Computed values

Nb5GaP2 (space group I4/mcm, No. 140) was studied in r2SCAN, where its bare conduction-electron plasma energy Ep equals 4.05 eV, its minimum unscreened plasma energy over polarizations equals 3.98 eV, its lowest bulk plasmon energy equals 20.42 eV, its plasmonic quality factor −ε1/ε2 at 633 nm equals 0.02, its total solar absorptance of an opaque surface equals 41 % and its visible light transmission (VLT) through a 10 nm film equals 22 %.
NiRu3P2 (space group Pmc21, No. 26) was studied in r2SCAN, where its Ni 3d projected DOS at the Fermi level (states/eV per Ni atom) equals 0.88, its Ru 4d projected DOS at the Fermi level (states/eV per Ru atom) equals 1.04 and its P 3p projected DOS at the Fermi level (states/eV per P atom) equals 0.17.